Simulation summary

crystal, space group, system, functional, remark, result
CsKLi2Cd2O4, Cm, -, M06, -, calculated band gap Eg 3.3 eV
MgRhCoSi, F4̄3m, "neutral Mg on the Co site (Mg_Co), 32-site supercell", LDA, -, density of states within about 0.4 eV of the Fermi energy 0.452 states/eV per atom
(101̄1)-oriented Ni₂CuSn₄ surface, R3̄m, 10.7 Å thick layer, HISS, -, density of states within about 0.2 eV of the Fermi energy 0.295 states/eV per atom
In₃Ga₂AsSb₄, Cm, -, HSE06, doubtful: it includes the strain energy of another functional's geometry, ΔEf -0.3 eV/atom
HfTa2TiSe8, Cm, "sheet, 2 layers", r2SCAN+D3(BJ), -, calculated band gap Eg 0.0 eV
Y₄Ge₇, P2₁, "neutral Ge-site vacancy (V_Ge) (site 3 of 4), 44-site supercell", HSE06, -, calculated ε(lowest unoccupied) − ε(highest occupied) 0.000 eV
Pt3Ni, I4/mmm, "(100) surface, 3.8 Å film", PBEsol, doubtful, density of states within about 0.2 eV of the Fermi energy 1.603 states/eV per atom
(112̄0)-oriented LaZnAsN surface, R3m, 5.9 Å thick layer, HSE06, -, calculated band gap Eg 0.0 eV
(101̄0)-oriented Mg₂Co₃Ga surface, P6₃/mmc, 8.4 Å thick layer, PBEsol, -, work function 3.9 eV
W₂Pt₃Pd, Pmm2, -, r2SCAN, -, lattice parameter a 2.772 Å; lattice constant b 3.947 Å; c-axis lattice parameter 8.272 Å; mass per unit volume 19.44 g/cm³; average distance from each atom to its closest neighbor 2.723 Å; shortest interatomic distance 2.692 Å
Sc₂IrBiO₈, Cmmm, "neutral O-site vacancy (V_O) (next to 1 Bi, 1 Ir and 1 Sc), 24 atoms per supercell, pure elements as reference", r2SCAN, not the ground state; doubtful, defect formation enthalpy ΔHf 2.8 eV
RuRhPt₆, P4/mmm, "neutral C in an interstitial position (Cᵢ), 32-site supercell", r2SCAN, -, density of states within about 0.4 eV of the Fermi energy 1.321 states/eV per atom
(112̄0)-oriented ScSH surface, P6̄m2, 6.9 Å thick layer, HSE03, -, EA 3.5 eV
LaYRuPd, F4̄3m, "Co atom occupying a Ru lattice site (Co_Ru), 1 of 8 replaced", MS0, doubtful: it includes the strain energy of another functional's geometry, energy of substitution 0.4 eV
MnAu₅In, P4/mmm, -, r2SCAN, -, total magnetic moment per atom 0.7 μB per atom
AuAl, Pnma, -, r2SCAN, -, lattice parameter a 6.176 Å; lattice constant b 3.548 Å; c-axis lattice parameter 6.297 Å